First-principles data

With hybrid DFT (HSE06), we obtain for neutral V_Al (site 2 of 3) in In₂Al₃N₅ (No. 160) (relative to the pure elements, supercell of 40 atoms) (remark: doubtful: it includes the strain energy of another functional's geometry) an E_f of 9.55 eV. With SevenNet-0 (machine-learned potential), we obtain for a neutral Li vacancy (site 2 of 3) in Li5CuO4 (C2/m) (40-atom cell, from the pure elements) an E_f of 3.04 eV. Calculations on neutral V_Ti in ScTi₂Al₄ (No. 139) (relative to the pure elements, supercell of 28 atoms) with MACE-MPA-0 (machine-learned potential) yield an E_f of 2.19 eV. With rev-vdW-DF2, we obtain for neutral V_Ti (next to 2 Ag, 7 Cu and 3 Ti) in Ti₃AgCu₄ (No. 25) (relative to the pure elements, supercell of 32 atoms) (remark: doubtful: it includes the strain energy of another functional's geometry) an E_f of 1.56 eV. Calculations on neutral V_Se (site 3 of 5) in a sheet of Pt₄S₃Se₅ (relative to the pure elements, supercell of 36 atoms) with hybrid DFT (HSE06) yield an E_f of 2.15 eV. With MACE-MPA-0 (machine-learned potential), we obtain for a neutral Cd vacancy (site 2 of 5) in Cd5ZnS5Se (Cm) (36-atom cell, from the pure elements) an E_f of 2.54 eV. Calculations on neutral V_Ru (next to 2 Co and 10 Ru) in Ru₅Co (No. 155) (supercell size: 24 atoms, chemical potential limit: Ru-rich) with DFT (r2SCAN) (remark: doubtful: it includes the strain energy of another functional's geometry) yield an E_f of 1.85 eV. Calculations on neutral Zn_Y (8-fold site) in Y₄FeZn₃ (No. 123) (relative to the pure elements, supercell of 32 atoms) with PET-OMat-S (machine-learned potential) yield an E_f of 0.67 eV.